Crystal	Space group	System	Functional	net Bader charge on O in the ground state [e]	Shift in the QTAIM atomic charge of O from its value in the defect-free crystal [e]
alpha-quartz SiO₂	P3₂21, No. 154	interstitial Cu, charge +1, atom: O with 2 Si at 1.66 to 1.67 Å and 1 Cu at 1.91 Å, 1.9 Å from the defect	DFT-r2SCAN	-1.58	0.05
corundum (Al₂O₃)	-	Au substitutional on Al, charge +2, atom: O with 3 Al at 1.88 to 2.01 Å and 1 Au at 1.98 Å, 2.0 Å from the defect	DFT-r2SCAN	-1.29	0.38